Computed values

According to r2SCAN+rVV10, a parallel bilayer of BN midway between Ab Bc and Ab Ca stacking (biaxial strain ε = +4%, site order: bottom to top, uppercase = anion) (remark: not checked against measurements) has an energy relative to Ab Bc stacking of 5.38 meV per unit cell and a spacing of the atomic planes bounding the van der Waals gap of 3.340 Å.